crystal & symmetry & case & method & cell volume per atom [Å³ per atom] \\
\hline
MnCa$_2$S$_3$ & No. 12 & 6 GPa & DFT-PBEsol & 18.7 \\